DFT results

compound & system & functional & remark & result \\
\hline
a-SiO$_2$, surface OH number density = 4.1 per nm² & etch step (*O)2SiF2 + HF(g) → (*O)SiF3 + *OH (HF breaking the Si-O back bond; once the site has reacted with 1 HF), one Si at the site coordinated before the step to F at 1.57 and 1.57 Å and O at 1.61 and 1.61 Å, 1.45 nm² simulation cell & transition-state theory on HSE06-D3(BJ)//r2SCAN+rVV10 & r2SCAN+rVV10 missed its lab check on barriers; one patch of a glass that a learned potential made; one site of one small amorphous model; the surface is metastable, as it has a lower form & log10 of the rate per empty site in s⁻¹ for gas-phase reactant at 1 Torr crossing the barrier at 250 °C -6.0; log10 of the rate per empty site in s⁻¹ for gas-phase reactant at 1 Torr crossing the barrier at 600 °C -2.6; log10 k$_{ads}$→TS (s⁻¹) at 25 °C, adsorbed state as reactant -12.5; log10 k$_{ads}$→TS (s⁻¹) at 250 °C, adsorbed state as reactant -1.8; log10 k$_{ads}$→TS (s⁻¹) at 600 °C, adsorbed state as reactant 3.9 \\
H-terminated Si(111) & reaction SiCl2(g) + H* → SiHCl2* (insertion in a surface bond) at a surface Si atom, 1.15 nm² supercell & transition-state theory on ωB97M-V//r2SCAN+rVV10 & not checked against measurements & base-10 logarithm of the per-site rate (s⁻¹, per free site) of barrier crossing from the gas at 1 Torr and 400 °C -1.5; base-10 logarithm of the per-site rate (s⁻¹, per free site) of barrier crossing from the gas at 1 Torr and 600 °C -0.7; base-10 logarithm of the per-site rate (s⁻¹, per free site) of barrier crossing from the gas at 1 Torr and 800 °C -0.2; base-10 logarithm of the per-site rate (s⁻¹, per free site) of barrier crossing from the gas at 1 Torr and 1000 °C 0.1; log10 k$_{ads}$→TS (k in s⁻¹) at 400 °C 7.6; log10 k$_{ads}$→TS (k in s⁻¹) at 600 °C 8.6 \\